Simulation summary

Cd6 S4 Se1 Te1 (space group Cm) by AM05 (remark: doubtful: it includes the strain energy of another functional's geometry) → energy of formation -0.56 eV per atom